DFT results

## interstitial H near the interface of ZrO2/SiO2 on Si(001), 0.7 Å into the amorphous SiO2 from interface 1, the upper (001) face of Si against SiO2, bonded to 2 Si at charge +1, bonded to 1 Zr at charge -1
HSE results
remark: one site in one model; its depth differs with its charge
integrated spin density in charge state -1: 0.00 μ_B
closest-neighbor bond length of the H atom, to Zr, charge state -1: 1.834 Å
IAO partial charge on H (charge state -1): -0.27 e

## O-deficient site (V_O) with added S close to the a-HfO2/a-Al2O3 interface, depth in a-Al2O3 = 0.1 Å, relative to interface 1
HSE results
remark: one site in one model
integrated spin density in charge state +1: 1 μ_B
closest-neighbor bond length of the S atom, to Hf, charge state +1: 2.467 Å
IAO partial charge on S (charge state +1): -0.17 e
maximum Hirshfeld spin moment on a single atom (S), charge state +1: 0.71 μ_B

## Si vacancy near the interface of HfO2/SiO2 on (001)-oriented Si, Si side of interface 1 (upper Si(001) face adjoining SiO2), depth 3.0 Å, site with 4 Si neighbors
HSE results
remark: one site in one model
integrated spin density in charge state 0: 0.00 μ_B
closest Si–Si distance across the vacancy at charge 0: 2.84 Å

## interstitial O near the interface of amorphous Al2O3 on amorphous SiO2, 2.0 Å into the amorphous Al2O3 from interface 1, bonded to 1 Al + 1 O at charge +1, bonded to 3 Al at charge -2
HSE results
remark: one site in one model
integrated spin density in charge state +1: 1 μ_B
nearest-neighbor distance of the O atom, to O, charge state +1: 1.308 Å
IAO partial charge on O (charge state +1): -0.21 e
maximum Hirshfeld spin moment on a single atom (O), charge state +1: 0.49 μ_B

## interstitial O at the interfaces of SiO2 on both polar surfaces of Al0.25Ga0.75N, 0.4 Å into the amorphous SiO2 from interface 2, the N face, (000-1), of Al0.25Ga0.75N against SiO2, bonded to 1 N + 1 Si at charge +1, bonded to 1 Al + 1 Ga + 1 Si at charge -2
HSE results
remark: one site in one model
integrated spin density in charge state -1: 1 μ_B
closest-neighbor bond length of the O atom, to Si, charge state -1: 1.585 Å
IAO partial charge on O (charge state -1): -0.81 e
maximum Hirshfeld spin moment on a single atom (N), charge state -1: 0.56 μ_B

## oxygen interstitial near the interface between monoclinic HfO2(001) and amorphous SiO2, 2.1 Å into the monoclinic HfO2 from interface 1, bonded to 1 O at charge +2, bonded to 1 Hf + 2 Si at charge -2
HSE results
remark: one site in one model; the defect moves or rebonds away from this site
integrated spin density in charge state 0: 0.00 μ_B
closest-neighbor bond length of the O atom, to Si, charge state 0: 1.586 Å
IAO partial charge on O (charge state 0): -0.84 e

## an extra Sb atom in hydrogenated amorphous silicon carbide (SiC:H) with 42% H, charge 0, mean over cells
r²SCAN results
remark: the glass is a bond-switching model
M_tot at the migration TS: 1 μ_B
nearest-neighbour distance of Sb at the migration saddle point: 1.90 Å
deformation energy of the glass at the diffusion transition state: 4.49 eV

## O interstitial near the Al2O3/Al0.25Ga0.75N(0001) interface, 5.4 Å into the Al0.25Ga0.75N from interface 2, the N face, (000-1), of Al0.25Ga0.75N against Al2O3, bonded to 2 Al + 2 Ga at charge +2, bonded to 2 Al + 1 N at charge 0
HSE results
remark: one site in one model
integrated spin density in charge state 0: 0.00 μ_B
closest-neighbor bond length of the O atom, to N, charge state 0: 1.437 Å
IAO partial charge on O (charge state 0): -0.57 e

## near-interfacial O-DB (backed by 2 Hf, H added) in the amorphous HfO2/1L-WS2 stack, depth in a-HfO2 = 1.4 Å, relative to interface 2
HSE06+D3(BJ) results
remark: one site in one model
integrated spin density in charge state 0: 0.00 μ_B

## interstitial H at the interfaces of Si3N4 on both polar surfaces of GaN, site in GaN, distance to interface 1 = 3.7 Å, GaN(0001) of Ga polarity next to Si3N4, q = +1: bound to 1 N, q = -1: bound to 2 Ga
HSE results
remark: one site in one model
integrated spin density in charge state +1: 0.00 μ_B
closest-neighbor bond length of the H atom, to N, charge state +1: 1.009 Å
IAO partial charge on H (charge state +1): 0.25 e

## an N vacancy with added H near the interface of pseudomorphic Al0.25Ga0.75N on GaN(0001), 1.0 Å into the Al0.25Ga0.75N from interface 1, the Ga face, (0001), of GaN against Al0.25Ga0.75N
HSE results
remark: one site in one model; the passivant doesn't stay bonded at the defect
integrated spin density in charge state +2: 0.00 μ_B
IAO partial charge on H (charge state +2): -0.17 e

## unsaturated bond on a Ge atom bonded to three other Ge atoms, close to the interface of GeO2 on Ge(110), 0.7 Å from interface 2 on the Ge side
HSE results
remark: one site in one model
integrated spin density in charge state 0: 1 μ_B
nearest-neighbor distance of the Ge atom, to Ge, charge state 0: 2.446 Å
IAO partial charge on Ge (charge state 0): 0.03 e
maximum Hirshfeld spin moment on a single atom (Ge), charge state 0: 0.49 μ_B

## near-interface O vacancy in HfO2/GaN(0001), HfO2/GaN interface #2 (N-polar, (000-1)), 4.7 Å on the amorphous HfO2 side, bonded to 3 Hf
HSE results
remark: one site in one model
integrated spin density in charge state +1: 1 μ_B
closest Hf–Hf distance across the vacancy at charge +1: 3.58 Å
maximum Hirshfeld spin moment on a single atom (Hf), charge state +1: 0.25 μ_B

## interstitial H near the interface of amorphous Al2O3 on ZnO(11-20), depth of 2.7 Å in amorphous Al2O3 from interface 1, 1 O neighbor(s) in charge state +1, 2 Al neighbor(s) in charge state -1
HSE results
remark: one site in one model
integrated spin density in charge state +1: 0.00 μ_B
closest-neighbor bond length of the H atom, to O, charge state +1: 1.013 Å
IAO partial charge on H (charge state +1): 0.39 e

## V_O–H complex near the Al2SiO5/GaN(0001) interface, 1.1 Å deep in a-Al2SiO5 on N-face GaN (000-1), interface 2
HSE results
remark: one site in one model
integrated spin density in charge state +1: 0.00 μ_B
closest-neighbor bond length of the H atom, to Si, charge state +1: 1.825 Å
IAO partial charge on H (charge state +1): -0.27 e

## O vacancy defect near the polar-face SiO2/4H-SiC interface, model no. 3, 2.3 Å deep in a-SiO2 on C-face 4H-SiC (000-1), interface 2, 2 Si neighbours
HSE results
remark: one site in one model
integrated spin density in charge state +1: 1 μ_B
closest Si–Si distance across the vacancy at charge +1: 3.80 Å
maximum Hirshfeld spin moment on a single atom (Si), charge state +1: 0.65 μ_B

## arsenic dangling bond with two Ga neighbours and one Al neighbour plus an added H atom, near an Al2O3/GaAs(001) (As-terminated) interface, bottom As-terminated (001) GaAs/Al2O3 interface #2, site 1.0 Å into GaAs
HSE results
remark: one site in one model
integrated spin density in charge state +2: 0.00 μ_B

## one HF molecule on free-standing graphene with a trivacancy, dissociated and chemically bound to the sheet
RPBE-D3(0) on r2SCAN+rVV10 geometries results
remark: bonds of the sheet break open; one such state, which may not be the lowest
total spin moment M_s: 0.99 μ_B

## single Si vacancy in the near-interface region of SiO2 on (111)-oriented Si, depth 4.7 Å in Si (interface 2), site coordinated by 4 Si
HSE results
remark: one site in one model; its rebonding leaves an atom further out short of a bond
integrated spin density in charge state +2: 0.00 μ_B
closest Si–Si distance across the vacancy at charge +2: 3.78 Å

## one Ne atom on free-standing monolayer 1H-MoS2 with a vacancy of one Mo and all its six S neighbours, at the transition state for passing through
RPBE-D3(0) on r2SCAN+rVV10 geometries results
total spin moment M_s: 4 μ_B

## C on O's site with added H near the interface of amorphous Al2O3 on bixbyite In2O3(001), 6.2 Å into the bixbyite In2O3 from interface 1
HSE results
remark: one site in one model
integrated spin density in charge state +4: 1 μ_B
maximum Hirshfeld spin moment on a single atom (C), charge state +4: 0.32 μ_B

## an N vacancy near the interface of pseudomorphic Al0.5Ga0.5N on GaN(0001), 1.5 Å into the Al0.5Ga0.5N from interface 2, the N face, (000-1), of GaN against Al0.5Ga0.5N, at a site bonded to 2 Al + 2 Ga
HSE results
remark: one site in one model
integrated spin density in charge state +3: 0.00 μ_B
shortest interatomic distance across the vacant site, Al-Ga, for charge state q = +3: 3.97 Å

## In_Al point defect close to the interface of amorphous Al2O3 on amorphous In3GaZn2O8, site in the amorphous In3GaZn2O8 film, 0.4 Å off interface 1, CN = 5 (O)
HSE results
remark: one site in one model
integrated spin density in charge state 0: 0.00 μ_B
closest-neighbor bond length of the In atom, to O, charge state 0: 2.019 Å
IAO partial charge on In (charge state 0): 1.23 e

## single H atom on free-standing monolayer 1H-WSe2 with two Se vacancies, one per face, as close together as possible, transition-state structure for through-plane transport
r2SCAN+rVV10 results
total spin moment M_s: 1 μ_B